Calculated properties

1. La$_2$Zr$_3$Si$_4$ in P2$_1$/c: r²SCAN mean Bader charge (La) 1.31 e, mean Bader charge (Zr) 1.27 e, mean Bader charge (Si) -1.60 e
2. LaBiTe in Pnma: r2SCAN+rVV10 mean Bader charge (La) 1.61 e, mean Bader charge (Bi) -0.48 e, mean Bader charge (Te) -1.13 e